First-principles data

Li3TbP2 (lithium terbium phosphide) in #164 by DFT-HSE06 (remark: 4f levels left out) => theoretical smallest direct gap 1.70 eV
In3GaSb4 (indium gallium antimonide) in #215 by HSEsol => high-frequency dielectric constant ε∞ 14.16, frequency of the lowest Γ-point optical mode 43 1/cm, highest zone-centre phonon wavenumber with the longitudinal-optical (LO) correction 212 1/cm
K2Zn3O4 in C2/c by DFT-HSE06 (remark: or more) => smallest HSE06 direct gap between the first and second conduction bands near the band edge 3 eV
MgHgSe2 (magnesium mercury selenide) in #31, gap: own, wavelength: 589, thickness: 500 by DFT-r2SCAN => theoretical energy of the absorption threshold above the fundamental gap 0.14 eV, theoretical Kane energy parameter of the lowest vertical band-to-band transition 2.82 eV, refractive index at a wavelength of 589 nm 2.82, 589 nm birefringence 0.119